HSE06 on r2SCAN+rVV10 geometries predicts that polar orthorhombic (Pca21) Hf0.5Zr0.5O2 with Mg on 3.12% of the cation sites and compensating vacancies on 1.56% of the O sites (ε = -3% (biaxial), (111) film, Zr16Hf15MgO63 SQS supercell, uniform P reversal, spacer and polar layers trading places) (remark: not checked against measurements) has a ferroelectric switching energy barrier of 28.4 meV per formula unit.
HSE06 on r2SCAN+rVV10 geometries gives wurtzite Ga0.75Sc0.25N with La on 2.08% of the cation sites (stress-free, one quasi-random Ga35Sc12LaN48 cell, uniform polarization reversal through the layered hexagonal structure) (remark: not checked against measurements) a ferroelectric switching energy barrier of 278.0 meV per formula unit.
r2SCAN meta-GGA predicts that polar orthorhombic (Pca2_1) Hf0.5Zr0.5O2, Sn on 6.25% of cation sites, uncompensated O vacancies on 1.56% of O sites (no applied stress, one quasirandom Hf15Zr15Sn2O63 supercell, single-domain homogeneous reversal by way of the T phase (P4_2/nmc)) (remark: not checked against measurements) has a ferroelectric switching energy barrier of 55.4 meV per formula unit, an energy offset of the reversed-polarization state from the starting state, without dopant migration of 29.0 meV per formula unit and a Ps along c (ΔP/2) of 45.8 μC/cm².
GGA-PBEsol predicts that polar orthorhombic (Pca21) Hf0.5Zr0.5O2 with Bi on 18.8% of the cation sites and compensating vacancies on 4.69% of the O sites (all stresses relaxed to zero, one SQS model Hf13Zr13Bi6O61, homogeneous (not domain-wall) switching with polar and spacer layers swapped) (remark: not checked against measurements; includes an atom's hop to another site) has a ferroelectric switching energy barrier of 50.7 meV per formula unit, an energy offset of the reversed-polarization state from the starting state, without dopant migration of 40.8 meV per formula unit and a Ps along c (ΔP/2) of 38.3 μC/cm².